First-principles data

| Formula | System | Method | Remark | Shortest bond length Ta-Ta [Å] | Longest bond length Ta-Ta [Å] | Bond length Ta-O (to the adsorbate) [Å] |
|---|---|---|---|---|---|---|
| bare Ta(110) slab | surface Ta atom (bonded to 10 Ta, and to O of the adsorbate; 0.1 Å above the adsorbate-free surface's top heavy atom; one of 2 alike) beside intact adsorbed MeOH, surface coverage 0.81 nm⁻² | r²SCAN+rVV10 | at best metastable, as a reacted form is lower | 2.80 | 3.39 | 2.38 |